Simulation summary

H-passivated Si0.5Ge0.5(100)-(2×1) surface, one H on each dimer atom, against amorphous SiO2 with an OH density of 4.1 per nm², initial uptake of bis(cyclopentadienyl)ruthenium with no inhibitor, p_precursor = 10 Pa / transition-state theory on optB88-vdW//r2SCAN+rVV10 (no better than guessing on published processes) (remark: r2SCAN+rVV10 missed its lab check on sticking probabilities; first steps on ideal surfaces, not a film's selectivity; one patch of a glass that a learned potential made; the slab has a lower form; this approach missed its lab check on selectivity) / log₁₀ of the ratio of uptake rates, H-terminated SiGe to SiO2, at 150 °C -1.6 / log₁₀ of the ratio of uptake rates, H-terminated SiGe to SiO2, at 250 °C -2.1 / log₁₀ of the ratio of uptake rates, H-terminated SiGe to SiO2, at 350 °C -2.4